Q: What does MACE-MPA-0 (machine-learned potential) give for the (11-20) facet of KZnP [No. 194] (6.1 Å film)?
A: The surface energy per unit area is 0.52 J/m2.

Q: What does r2SCAN give for the (10-10) facet of NiIn6Bi2 [No. 189] (13.8 Å film)?
A: The surface energy per unit area is 0.33 J/m2.

Task: estimate the r2SCAN result for the (110) surface of CaZn [Pm-3m] (10.2 Å film).
Answer: surface energy per unit area 0.71 J/m2

Task: estimate the r2SCAN result for the (1 0 0) facet of Sc4CS3 [No. 139] (10.1 Å film).
Answer: surface energy per unit area 0.66 J/m2

Q: What does PBEsol give for the (1 0 0) facet of BaNiSnGe2 [No. 107] (9.1 Å film)?
A: The surface energy per unit area is 0.77 J/m2.

Q: What does PBEsol give for the (010) surface of Y6C2NTe3 [C2/m] (16.9 Å film)?
A: The surface energy per unit area is 1.27 J/m2.

Task: estimate the r2SCAN result for the (0 0 1) facet of Mg2PdSn2 [No. 141] (9.8 Å film).
Answer: surface energy per unit area 0.77 J/m2

Q: What does PET-MAD-S 1.6 (machine-learned potential) give for the (0 0 1) facet of Pt5Pd4 [No. 71] (17.5 Å film)?
A: The surface energy per unit area is 1.93 J/m2.

Q: What does LDA give for the (10-10) facet of UCuGa [No. 194] (4.0 Å film)?
A: The surface energy per unit area is 1.78 J/m2.

Q: What does HSE06 give for the (1 0 0) facet of FeSO4 [No. 31] (8.9 Å film) (remark: not the ground state)?
A: The surface energy per unit area is 0.35 J/m2.

Task: estimate the PBEsol result for the (11-20) facet of Ir2PdNi [No. 166] (8.1 Å film).
Answer: surface energy per unit area 2.76 J/m2

Task: estimate the HISS result for the (1 0 0) facet of ordered Cd0.5Hg0.5S0.5Se0.5 [No. 31] (10.6 Å film) (remark: doubtful: it includes the strain energy of another functional's geometry).
Answer: surface energy per unit area 0.26 J/m2

Q: What does HSEsol give for the (0 0 1) facet of BaNi3Ga2 [No. 2] (13.9 Å film) (remark: doubtful: it includes the strain energy of another functional's geometry)?
A: The surface energy per unit area is 0.84 J/m2.

Q: What does LDA give for the (001) surface of B19 WIr [Pmma] (9.6 Å film) (remark: doubtful: it includes the strain energy of another functional's geometry)?
A: The surface energy per unit area is 3.00 J/m2.

Q: What does r2SCAN give for the (11-20) facet of TiTaC [No. 156] (6.1 Å film)?
A: The surface energy per unit area is 3.21 J/m2.

Task: estimate the optB88-vdW result for the (0 1 0) facet of LiO3 [No. 44] (5.0 Å film) (remark: doubtful: it includes the strain energy of another functional's geometry).
Answer: surface energy per unit area 0.69 J/m2

Q: What does PBEsol give for the (0 1 0) facet of Nb2VSe4 [No. 12] (5.2 Å film) (remark: not the ground state)?
A: The surface energy per unit area is 0.88 J/m2.

Task: estimate the vdW-DF3-opt2 result for the (100) surface of LaSc2Rh9 [C2/m] (8.4 Å film) (remark: doubtful: it includes the strain energy of another functional's geometry).
Answer: surface energy per unit area 2.07 J/m2

Task: estimate the SevenNet-l3i5 (machine-learned potential) result for the (1 0 0) facet of La2Mn2O3Se2 [No. 139] (4.0 Å film) (remark: not the ground state).
Answer: surface energy per unit area 0.56 J/m2

Q: What does BEEF-vdW give for the (1 0 1) facet of Ti5AlSb2 [No. 140] (6.9 Å film) (remark: doubtful: it includes the strain energy of another functional's geometry)?
A: The surface energy per unit area is 1.67 J/m2.

Q: What does HSEsol give for the (1 0 1) facet of ordered PbS0.5Se0.5 [No. 141] (10.7 Å film) (remark: doubtful: it includes the strain energy of another functional's geometry)?
A: The surface energy per unit area is 0.28 J/m2.

Q: What does TM give for the (1 1 1) facet of Ni3Sb [No. 221] (6.4 Å film) (remark: doubtful: it includes the strain energy of another functional's geometry)?
A: The surface energy per unit area is 1.68 J/m2.

Q: What does PBEsol give for the (1 0 1) facet of Rb2TeCl2Br4 [No. 87] (6.1 Å film)?
A: The surface energy per unit area is 0.05 J/m2.

Task: estimate the vdW-DF3-opt1 result for the (0 0 1) facet of TaNb5Mo6 [No. 71] (13.5 Å film) (remark: doubtful: it includes the strain energy of another functional's geometry).
Answer: surface energy per unit area 2.90 J/m2

Q: What does mBEEF give for the (0 0 1) facet of CoNi4 [No. 87] (5.2 Å film) (remark: doubtful: it includes the strain energy of another functional's geometry)?
A: The surface energy per unit area is 2.15 J/m2.

Q: What does PET-OMat-S (machine-learned potential) give for the (1 0 0) facet of Ti2Ga5 [No. 127] (9.0 Å film)?
A: The surface energy per unit area is 1.38 J/m2.

Task: estimate the PET-OMat-S (machine-learned potential) result for the (100) surface of BaZnIn3 [I4mm] (4.7 Å film).
Answer: surface energy per unit area 0.54 J/m2

Task: estimate the PET-MAD-S 1.6 (machine-learned potential) result for the (1 0 0) facet of Y2Zn2Al [No. 127] (10.4 Å film).
Answer: surface energy per unit area 1.29 J/m2

Q: What does PET-OMAD-S (machine-learned potential) give for the (110) surface of Au2CuSn3 [Cmcm] (8.3 Å film)?
A: The surface energy per unit area is 0.79 J/m2.

Q: What does PBEsol+SOC give for the (001) surface of GdScSb [P4/nmm] (8.2 Å film)?
A: The surface energy per unit area is 0.84 J/m2.

Task: estimate the r2SCAN+SOC result for the (110) surface of W2IrRh [P4/mmm] (3.9 Å film) (remark: doubtful: it includes the strain energy of another functional's geometry).
Answer: surface energy per unit area 3.26 J/m2

Task: estimate the r2SCAN+D3(BJ)-ATM result for the (0 1 0) facet of imiterite (Ag2HgS2) [No. 14] (11.8 Å film).
Answer: surface energy per unit area 0.63 J/m2